Compound & System & Functional & Remark & Binding energy, positive = bound, referenced to 2 separate H interstitial atoms 4.1 Å into the amorphous SiO2, at EF = EV(a-InGaZnO4) [eV] & Binding energy relative to 2 separated H interstitials 4.1 Å deep in amorphous SiO2 (positive for binding), with the Fermi level at the a-InGaZnO4 CBM [eV] \\
\hline
O-deficient site (V_O) with 2 H added, close to the a-SiO2/a-InGaZnO4 interface & 0.7 Å into the amorphous InGaZnO4 from interface 2 & HSE06 & one site in one model; a lower structure may be missing; the passivant doesn't stay bonded at the defect; includes a wider rearrangement of the stack; an unsure charge correction; its depth differs with its charge; not checked against measurements & 1.42 & 1.42 \\